Calculated properties

gaseous Re(OH)2 (name: dihydroxorhenium) was studied in binary-encounter-Bethe (BEB) theory on Hartree-Fock orbitals with an ωB97M-V threshold (remark: not checked against measurements; its ionization threshold is unsure; Hartree-Fock's electronic state may differ from DFT's; a ground state's spin is unsure), where its total electron ionization (EI) cross-section maximum equals 8.58 Å² and its incident electron energy at maximum ionization cross section equals 82 eV.
*Al(CH3CH(CH2)CH3)3Br → *Al(CH3CH(CH2)CH3)2Br + *CH3CH(CH2)CH3 on Al3Sc(111) (Al/Sc termination) was studied in rev-vdW-DF2, where its Al-C bond length in the transition state (breaking bond) equals 2.29 angstrom, its imaginary frequency of the transition state (magnitude, rigid slab) equals 342 cm^-1, its net charge on the adsorbate at the saddle point (Bader partitioning) equals -0.85 e and its zero-point energy correction to the forward activation energy equals 0.01 eV.
the gas-phase dissociation TaF5(py)⁻ → TaF5⁻ + pyridine (py: pyridine) was studied in ωB97M-V//ωB97X-D3(BJ) (remark: not checked against measurements), where its E_diss at 0 K equals 1.55 eV.
Ca5Au2 (space group No. 15) (r2SCAN structure, axes b < c < a) was studied in PBEsol + Boltzmann transport with a constant mean free path (remark: the same calculation in r2SCAN missed its lab check; the mean Hall coefficient's sign depends on the scattering that is assumed), where its 295 K Hall concentration (unsigned, from the mean Hall coefficient) equals 3.93 ×10²² cm⁻³ and its μH(295 K) per nm of mean free path equals 0.693 cm²/(V s).
Within r2SCAN+rVV10, wurtzite Al0.75Sc0.25N with Y on 8.33% of the cation sites ((0001) film at 0% biaxial strain, one quasi-random Al32Sc12Y4N48 cell) is found to have an effective coordination number (ECN) of N of 3.7 and a mean N bond length of 1.951 angstrom.
Within optB88-vdW//r2SCAN+rVV10, the reaction O-H* + Hf(OtBu)4 → O-Hf(OtBu)3* + tBuOH (Hf(OtBu)4 = tetrakis(tert-butoxo)hafnium) at a full inhibitor layer of butanethiol (bound by BuSH + OH* → C4H9S* + H2O; 3.3 per nm²) on amorphous HfO2 with 6.7 OH/nm² (1.19 nm² cell) (remark: not checked against measurements; a surface atom is drawn up, over an unknown barrier; an unconfirmed saddle; crowded by its periodic images; one patch of a glass that a learned potential made) is found to have a ΔE‡ (from the adsorbed state) of 1.65 eV.
Within HSE06 on r2SCAN+rVV10 geometries, polar orthorhombic HfO2 (space group 29) with a cation-site Zr fraction of 25% (stress-free, one quasi-random Hf24Zr8O64 cell, uniform polarization reversal with oxygen crossing the cation planes, through Pbcm) (remark: not checked against measurements) is found to have a polarization switching barrier of 190.8 meV per formula unit.
Within hybrid DFT (HSE06), the Vac_Si–Vac_C center in 3C-carborundum (3C polytype, charge 0, spin 1, about C3v symmetry, nucleus: Si with 4 C at 1.83 to 1.91 Å, 1.83 Å from the atom with the most spin, mean of 6 alike) is found to have an integrated spin magnetization in the atom's Voronoi volume of 0.010 electrons, an integrated s spin density inside the atomic PAW sphere of -0.002 electrons, an integrated p spin density inside the atomic PAW sphere of -0.004 electrons and a Nd↑ − Nd↓ in the atom's PAW sphere of 0.009 electrons.